gas-phase dissociative electron attachment e⁻ + GeCl2(NCMe) → GeCl(NCMe)⁻ (as loosely held pieces) + Cl, NCMe: acetonitrile; ωB97M-V//ωB97X-D3(BJ) (remark: not checked against measurements); thermochemical threshold Eth(0 K) 2.82 eV
dissociative ionization of gaseous Mn(CO)₂ by electron impact to give Mn(CO) + CO⁺ + 2 e⁻; r2SCAN-D4//ωB97X-D3(BJ) (remark: not checked against measurements; a ligand is only loosely held, with no true bond); thermochemical threshold Eth(0 K) 15.93 eV
gas-phase reaction e + MoFCl₄ → MoFCl₃ + Cl⁺ + 2e; PBE0-D3(BJ)//ωB97X-D3(BJ) (remark: not checked against measurements); thermochemical threshold Eth(0 K) 15.07 eV
dissociative ionization of gaseous (CF₃)₂C=CH₂ to (CF₃)₂CCH⁺ + H + 2e⁻ by electron impact, parent molecule: hexafluoroisobutene; ωB97M-V//ωB97X-D3(BJ); thermochemical threshold Eth(0 K) 14.46 eV
gas-phase ion-pair formation e⁻ + W(CO)4(SMe2) → W(CO)4⁻ + Me2S⁺ + e⁻; PBE0-D3(BJ)//ωB97X-D3(BJ) (remark: not checked against measurements); thermochemical threshold Eth(0 K) 8.18 eV
gas-phase dissociative electron attachment e⁻ + LaCl2(SMe) → LaCl(SMe) + Cl⁻; r2SCAN-D4//ωB97X-D3(BJ) (remark: not checked against measurements); thermochemical threshold Eth(0 K) 1.74 eV
gas-phase dissociative electron attachment e⁻ + dmap → (CH3)2NCH2CHCH3 + O⁻, parent molecule: 1-dimethylamino-2-propoxyl radical; r2SCAN-D4//ωB97X-D3(BJ) (remark: not checked against measurements); thermochemical threshold Eth(0 K) 2.73 eV
gas-phase dissociative ionization e⁻ + Zn(iPr)2 → Zn(iPr) + iPr⁺ + 2 e⁻; CCSD(T)//ωB97X-D3(BJ) (remark: not checked against measurements); thermochemical threshold Eth(0 K) 10.11 eV
the gas-phase dissociative ionization e⁻ + HfClBr2 → HfBr2 + Cl⁺ + 2 e⁻; ωB97M-V//ωB97X-D3(BJ) (remark: not checked against measurements; spin-contaminated); thermochemical threshold Eth(0 K) 18.03 eV
the gas-phase dissociative ionization e⁻ + SiCl3(NHtBu) → SiCl2(NHtBu)⁺ + Cl + 2 e⁻; ωB97M-V//ωB97X-D3(BJ) (remark: not checked against measurements); thermochemical threshold Eth(0 K) 11.38 eV
gas-phase dissociative electron attachment e⁻ + MnCp(OH) → MnCp⁻ + OH; PBE0-D3(BJ)//ωB97X-D3(BJ) (remark: not checked against measurements); thermochemical threshold Eth(0 K) 3.50 eV
electron-impact cracking of MgH(OH) gas to Mg(OH)⁺ + H + 2e⁻; PBE0-D3(BJ)//ωB97X-D3(BJ) (remark: not checked against measurements); thermochemical threshold Eth(0 K) 10.33 eV
gas-phase dissociative ionization e⁻ + Mn(EtCp) → Mn⁺ + EtCp + 2 e⁻; ωB97M-V//ωB97X-D3(BJ) (remark: not checked against measurements); thermochemical threshold Eth(0 K) 9.65 eV
gas-phase dissociative ionization e⁻ + BMe3(AsH3) → BMe2(AsH3) + CH3⁺ + 2 e⁻; B2GP-PLYP-D3(BJ)//ωB97X-D3(BJ) (remark: not checked against measurements); thermochemical threshold Eth(0 K) 13.68 eV
the gas-phase dissociative electron attachment e⁻ + MoH(CO) → Mo(CO)⁻ + H; r2SCAN-D4//ωB97X-D3(BJ) (remark: not checked against measurements; a ground state's spin is unsure); thermochemical threshold Eth(0 K) 1.94 eV
the gas-phase dissociative ionization e⁻ + BMe2(OiPr) → BMe2⁺ + OiPr + 2 e⁻; PBE0-D3(BJ)//ωB97X-D3(BJ) (remark: not checked against measurements); thermochemical threshold Eth(0 K) 11.74 eV